Fe-Cu compound FeCu8 (#139), (110) slab, 10.7 Å film
functional: HSE
remark: not the ground state
electronic density of states near the Fermi level (within about 0.2 eV): 0.241 states/eV per atom
degree of spin polarisation around EF: -12.28 %
maximum site-projected spin moment: 3.378 μB

Fe-Co-Pd compound Fe2Co2Pd, (101) film, about 11 Å thick (on the ordered crystal's own axes), with Pt for the outermost Co
functional: r²SCAN
remark: doubtful: the cells may differ in a second way, such as a distortion that only some of them made, so their differences needn't come from the stated change
electronic density of states near the Fermi level (within about 0.2 eV): 0.563 states/eV per atom
degree of spin polarisation around EF: -55.92 %

Po (Pm-3m), (311) surface, 8.0 Å film
functional: HSE12
electronic density of states near the Fermi level (within about 0.2 eV): 0.241 states/eV per atom

Mg-Au-Sn compound Mg2AuSn (#123), (110) slab, 9.2 Å film
functional: HSE03+SOC
remark: doubtful
electronic density of states near the Fermi level (within about 0.2 eV): 0.339 states/eV per atom

Sr-Mg-Pt-Sn compound Sr2MgPt2Sn3 (#8)
functional: HSE
electronic density of states near the Fermi level (within about 0.2 eV): 0.329 states/eV per atom

Sr-Ca-Au-Zn compound SrCaAu2Zn2 (#164), (11-20) slab, 9.0 Å film
functional: HSE
electronic density of states near the Fermi level (within about 0.2 eV): 0.465 states/eV per atom

Mg-Ag-Cu-In compound MgAgCuIn (#216), (110) slab, 9.2 Å film
functional: GGA-PBEsol
remark: doubtful
electronic density of states near the Fermi level (within about 0.2 eV): 0.283 states/eV per atom

Au-In compound AuIn8 (#139)
functional: MS-B86bl
electronic density of states near the Fermi level (within about 0.2 eV): 0.403 states/eV per atom

Mg-Pt-In compound MgPtIn, (110) film, about 11 Å thick, with Pb for the outermost In
functional: TM
electronic density of states near the Fermi level (within about 0.2 eV): 0.490 states/eV per atom

Sr-Au-Ga compound Sr4AuGa (#123), (110) slab, 8.2 Å film
functional: WC
remark: doubtful
electronic density of states near the Fermi level (within about 0.2 eV): 0.983 states/eV per atom

Pt-Cu compound Pt2Cu (#62), (001) slab, 8.1 Å film
functional: r²SCAN
electronic density of states near the Fermi level (within about 0.2 eV): 0.954 states/eV per atom

Mg-Y-Ir-Au compound Mg3Y3Ir2Au, (10-10) film, about 13 Å thick (on the ordered crystal's own axes), with Sc for the outermost Y
functional: BLYP
electronic density of states near the Fermi level (within about 0.2 eV): 0.627 states/eV per atom